DFT results

formula & space group & system & theory & ΔE$_{sub}$ [eV] \\
\hline
Na$_{2}$MnSnO$_{4}$ & No. 10 & Al incorporated on the Mn sublattice (Al$_\text{Mn}$), 1/4 substitution & r2SCAN & -1.5 \\